DFT results

[PBEsol] BiAl2Ni6Sb [Pmm2]: formation energy per atom = -0.14 eV atom⁻¹
[WC] La5AlO9 [R3]: formation energy per atom = -3.43 eV atom⁻¹